* rhombohedral In<sub>2</sub>Ga<sub>2</sub>As<sub>3</sub>Sb (No. 160), (11-20) face, 10.6-Å-thick slab: PBEsol E<sub>vac</sub> − E<sub>CBM</sub> 4.16 eV